DFT results

MN15-L predicts that neutral hydrogen at an interstitial site in orthorhombic ordered Rb0.8K0.2I (space group Immm) (30 atoms per supercell) (remark: doubtful: differences from other cells or methods may come from unequal k-meshes, smearings or other settings) has a highest spin moment of any atom of 0.299 μB.

HSE12s predicts that monoclinic Ca5MnP4 (space group Cm) (remark: not the ground state) has a highest spin moment of any atom of 4.496 μB.

DFT (LDA) predicts that the trigonal BaMnP2S8 (11-20) surface (space group P-3) (8.7 Å slab) has a highest spin moment of any atom of 3.698 μB.

GAM predicts that Ba3CaRu2O9 (space group P63/mmc) (remark: not the ground state) has a highest spin moment of any atom of 1.300 μB.

DFT-PBEsol gives trigonal AgCl6CsRu (space group P312) a highest spin moment of any atom of 1.200 μB.

DFT-r2SCAN gives rhombohedral AsNi2O6Sc (space group R3) a highest spin moment of any atom of 1.593 μB.

DFT-r2SCAN gives a neutral gallium vacancy (site 7 of 8) in rhombohedral ordered GaP0.125As0.5Sb0.375 (space group R3m) (48 atoms per supercell) a highest spin moment of any atom of 0.323 μB.

DFT-PBEsol gives the monoclinic CuO4W (001) surface (space group P21/c) (5.3 Å slab) (remark: not the ground state) a highest spin moment of any atom of 0.591 μB.